Calculated properties

formula, system, functional, remark, molecular adsorption energy (negative if bound) [eV]
"TiN(111), with a full layer of O in the places of the next N, and H on one O in three, carrying the product of O-H* + CoCp2 → O-Co(C5H5)* + CpH", "H2 adsorbed, 0.93 nm² cell", rev-vdW-DF2//r2SCAN+rVV10, not checked against measurements; the precursor's own reaction is doubtful, -0.12
α-cristobalite SiO2(101) with 4.9 Cl per nm², "tetrakis(ethylmethylamido)hafnium adsorbed, 1.63 nm² cell", HSE06-D3(BJ)//r2SCAN+rVV10, not checked against measurements, -0.81
aminated m-HfO2(001) slab carrying bridge-bonded NH2 (3.8 nm⁻²) and bridge-bonded OH (3.8 nm⁻²), "tetrakis(dimethylamido)hafnium adsorbed, A = 1.06 nm² per cell", rev-vdW-DF2//r2SCAN+rVV10, not checked against measurements; crowded by its periodic images; the slab has a lower form, -0.96
clean tungsten (110) surface, "HfCl4 adsorbed on a full inhibitor layer of benzoic acid (bound by PhCOOH → C7H5O2* + ½ H2; 2.0 per nm²), less one molecule per cell,, A = 1.48 nm² per cell", rev-vdW-DF2//r2SCAN+rVV10, not checked against measurements, -3.14